Calculated properties

With HSE06 on r2SCAN geometries, we obtain for an H atom (neighbours In at 1.90 Å (which has 5 O), In at 2.03 Å (6 O); nearest O at 2.45 and 2.52 Å) at interstitial H (charge -1; as H on metal; nearest metals In at 1.9 Å, In at 2.0 Å, In at 2.8 Å, In at 2.8 Å and In at 3.3 Å) in amorphous-phase In₂O₃ (remark: such values missed their lab check, which had only other elements; a learned potential made the glass; usually not the lowest form at this charge) a quadrupolar coupling C_Q(²H) of 0.047 MHz and an EFG tensor asymmetry of 0.30. With r2SCAN, we obtain for an H atom (neighbours Zn at 1.69 Å (which has 2 O), Zn at 1.71 Å (3 O); nearest O at 2.82 and 3.01 Å) at an O vacancy holding two H (charge 0; as two H on metals; the missing O was bonded to 1 Ga and 2 Zn; nearest metals Zn at 1.7 Å, Ga at 2.2 Å, Zn at 2.6 Å, Zn at 3.3 Å and Ga at 3.7 Å) in InGaZnO₄ in a low-density amorphous state at 5.53 g/cm³ (remark: such values missed their lab check, which had only other elements; a learned potential made the glass; includes a lasting rearrangement of the glass) a quadrupolar coupling C_Q(²H) of 0.054 MHz and an EFG tensor asymmetry of 0.49.